DFT results

- TlScZrSe5 (space group Cmcm, orthorhombic), light: sun, lifetime: 1, gap: HSE06, bands: semilocal: HSE06, with r2SCAN's spin-orbit correction calculated absorber band gap in the cell 1.19 eV